{"compound": "reaction Ru(Me-amd)2(CO)2* + O* → Ru(CH3NC(CH3)NCH2)(Me-amd)(CO)2* + OH* on Ru(0001)", "system": "Me-amd: N,N'-dimethylacetamidinate", "method": "RPBE//rev-vdW-DF2", "remark": "this method puts whole depositions too far uphill", "reaction energy for separately adsorbed reactants and products [eV]": -0.36}
{"compound": "amorphous SiO2 with 4.1 OH/nm²", "system": "reaction O-H* + HfCp(NMe2)3 → O-Hf(C5H5)(NMe2)2* + HNMe2 (HfCp(NMe2)3 = (cyclopentadienyl)tris(dimethylamido)hafnium) at a full inhibitor layer of 1,2,4-triazole (bound by triazole + OH* → C2H2N3* + H2O; 3.4 per nm²), less one molecule per cell,, 1.45 nm² periodic slab model", "method": "optB88-vdW//r²SCAN+rVV10", "remark": "not checked against measurements; one patch of a glass that a learned potential made; the slab has a lower form", "energy change of reaction from isolated reactants to adsorbed products [eV]": -2.04, "reaction energy including product desorption, relative to the separated reactants [eV]": -0.96}